Calculated properties

unsupported 6-cation-layer ZrO2 (010) slab cleaved from the monoclinic P21/c phase, in-plane lattice relaxed, with areas as cut, bare by r²SCAN+rVV10 (remark: not checked against measurements) => avg. bond length (cation layer no. 1 from the surface, top/bottom avg.) 2.082 Å, avg. bond length (cation layer no. 2 from the surface, top/bottom avg.) 2.137 Å, avg. bond length (cation layer no. 3 from the surface, top/bottom avg.) 2.131 Å
unsupported 3-cation-layer HfO2 (111) slab cleaved from the monoclinic P21/c phase, bare by r²SCAN+rVV10 (remark: not checked against measurements) => avg. bond length (cation layer no. 1 from the surface, top/bottom avg.) 2.099 Å, avg. bond length (cation layer no. 2 from the surface, top/bottom avg.) 2.119 Å
free-standing Hf0.5Zr0.5O2 slab (parent phase: polar orthorhombic Pca21, orientation: (011), cation layers: 8), polar axis c, Hf and Zr in alternate planes, with 3 HCl taken up on each face per 37 Å² cell by r²SCAN+rVV10 (remark: not checked against measurements; it may have no barrier to the lower form; only metastable) => layer-averaged bond length for cation layer 1 (layer 1 at the positive polar face) 2.193 Å, layer-averaged bond length for cation layer 2 (layer 1 at the positive polar face) 2.157 Å, layer-averaged bond length for cation layer 3 (layer 1 at the positive polar face) 2.126 Å, layer-averaged bond length for cation layer 4 (layer 1 at the positive polar face) 2.125 Å, layer-averaged bond length for cation layer 5 (layer 1 at the positive polar face) 2.123 Å, layer-averaged bond length for cation layer 6 (layer 1 at the positive polar face) 2.128 Å